Within r2SCAN+rVV10, Ca2SnSe4 (Cmmm) is found to have an incompressibility of 40 GPa.
Within Boltzmann equation in r2SCAN, with Lu's mass set to 88.9, SrCa2Lu6O12 (P-6, no. 174) (temperature: 300, mass of: Lu, mass: 88.9) is found to have a r2SCAN Boltzmann-transport lattice thermal conductivity κ_lat at 300 K, averaged over x, y and z, with the mass of one element artificially changed of 2.39 W m-1 K-1, an isotopically pure average lattice thermal conductivity at 300 K (r2SCAN, BTE, one element's mass changed) of 2.40 W m-1 K-1, a mean fractional linewidth ⟨Γ/ω⟩ at T = 300 K from the phonon BTE (r2SCAN, one element assigned a different mass) of 4.81 %, a relative coherence contribution to the lattice thermal conductivity at 300 K (BTE, r2SCAN, one element's mass changed) of 26.43 %, a four-phonon contribution to the total scattering rate of heat-carrying phonons at 300 K with one element's mass modified (BTE, r2SCAN) of 9.5 % and a Λ50 at 300 K (phonon BTE, r2SCAN, mass of one element changed) of 3.8 nm.
Within Boltzmann equation in r2SCAN, InAlSeS2 (Cc) (temperature: 300) is found to have a κl,avg at T = 300 K (r²SCAN) of 3.32 W m-1 K-1, a lowest directional κL at 300 K (r2SCAN, phonon BTE) of 2.43 W m-1 K-1, an anisotropy factor κ_lat(max)/κ_lat(min) at T = 300 K from the BTE with the r2SCAN meta-GGA of 1.80, a r2SCAN Boltzmann-equation mean phonon linewidth relative to frequency at 300 K of 1.80 % and a relative coherence contribution to the lattice thermal conductivity at 300 K (BTE, r2SCAN) of 2.70 %.
ZrV3O9 (Cc, no. 9) was studied in Meep, on r2SCAN+U with the gap of HSE06, where its extinction ratio of the wire grid at 248 nm equals 19.4 dB and its transmission of the wire grid at 248 nm equals 53 %.
Rb2TiO3 (Cmce) was studied in HSE06 (remark: or more), where its HSE06 hole effective mass along the heaviest direction equals 50 m0.
the (101) PtGe2 surface (Pnnm, no. 58) was studied in r2SCAN, where its work function equals 4.7 eV.
Within r2SCAN, wolframite-type ScTaO4 is found to have a volume of 12 A^3/atom.
Within r2SCAN+rVV10, BaYCuS3 (Cmcm, no. 63) is found to have a volume of 23 A^3/atom.
Experiment gives InSe (hexagonal layered) a smallest direct gap of 1.4 eV. Within G0W0@HSE06, InSe (I4/mmm, no. 139) (start: HSE06) is found to have a lowest direct HSE06+G0W0 bandgap of 1.47 eV and an Eg^dir − Eg (HSE06+G0W0) of 1.23 eV.
Ba2YFe3O8 (P4/mmm, no. 123) was studied in Boltzmann equation in r2SCAN+U, where its wave-like tunneling fraction of the lattice thermal conductivity at 300 K from the Boltzmann transport equation with r2SCAN+U equals 10.91 % and its average frequency-normalised phonon broadening at 300 K from r2SCAN+U Boltzmann transport calculations equals 3.24 %.
Co8H (P-3m1, no. 164) was studied in r2SCAN, where its computed band gap equals 0.0 eV.
Within r2SCAN, the (10-14) surface of HfCo3Al2 (P-3m1) is found to have an E_surf of 2.2 J m-2.
Within r2SCAN+rVV10, the (10-10) Zn(OH)Cl surface (P6_3mc, no. 186) is found to have an ionization energy of 6.9 eV.
Y4N3 (R-3m, no. 166) was studied in PBEsol, where its phonon-limited resistivity along the most conductive direction at 300 K equals 16.66 μΩ cm, its resistivity anisotropy ρ_max/ρ_min equals 7.02, its ρph(77 K) from Ziman's resistivity formula equals 1.68 μΩ cm, its temperature coefficient of the phonon-limited resistivity at 300 K equals 0.441 % per K, its Drude relaxation time at 300 K equals 24.1 fs and its PBEsol plasma energy equals 2.95 eV.
RbNaCd3O4 (Cm, no. 8) was studied in r2SCAN, where its mass density equals 5.52 g/cm^3, its signed distance to the hull of all other phases (positive above) equals 7 meV atom⁻¹ and its cohesive energy per atom equals 3.10 eV atom⁻¹.
LiSr3Tl (Cmcm, no. 63) was studied in r2SCAN+rVV10, where its net magnetic moment μ equals 0.0 Bohr magnetons per atom.